First-principles data

We ran r²SCAN on cubic Mo4GaSe8 and found that its D(E) averaged from about 0.4 eV below to about 0.4 eV above E_F is 0.353 states/eV per atom, its spin polarisation near the Fermi level is -46.21 % and its highest spin magnetic moment among all atomic sites is 0.238 Bohr magnetons.
When a nanosheet of NbOBrI (+1.5% biaxial strain in its plane) is calculated with PBEsol, the ionization potential (IP) is 5.5 eV.
When YPdIn in F-43m is calculated with PET-MAD-S 1.6 (machine-learned potential), the modulus of rigidity (Hill average) is 17.31 GPa, the isotropic Young's modulus in the Voigt–Reuss–Hill (VRH) scheme is 48.27 GPa, the second-order elastic constant C11 is 120.1 GPa, the second-order elastic constant C12 is 53.83 GPa, the second-order elastic constant C44 is 10.86 GPa and the Poisson's ratio ν_H in the Hill approximation is 0.394.
When Sr3PbTi2O9 in P-3m1 is calculated with MACE-MPA-0 (machine-learned potential), the lowest optical-branch frequency at the BZ center (negative for an imaginary mode) is -107.9 cm⁻¹.
When unstrained HGaO2 (orthorhombic, Pnma) is measured, the density is 5.23 g/cm³ (298 K). We ran r²SCAN on beta-HGaO2 in Pmn21 (+2% biaxial strain in the (001) plane) and found that its lattice constant a is 3.017 Å, its unit-cell parameter b is 4.433 Å, its c-axis lattice parameter is 4.843 Å, its mass density is 5.267 g/cm³, its mean NN distance is 1.397 Å and its d_min(Ga–first shell) is 1.936 Å.
When ordered W0.5Mo0.5 in Ama2 (+2.4% biaxial strain in the (010) plane) is calculated with PBEsol, the volume per atom is 16 Å³ per atom.
We ran PET-MAD-S 1.6 (machine-learned potential) on ruthenium monosilicide in P213 (on the lattice of CoSi) and found that its lowest optical-branch frequency at the BZ center (negative for an imaginary mode) is 210.1 cm⁻¹.
We ran PBEsol on ordered Ge0.5Si2.5N4 in Pm (+1% biaxial strain in the (001) plane) and found that its lattice constant a is 7.755 Å, its unit-cell parameter b is 2.968 Å, its c-axis lattice parameter is 7.677 Å, its mass density is 3.536 g/cm³, its mean NN distance is 1.746 Å and its d_min(Ge–first shell) is 1.806 Å.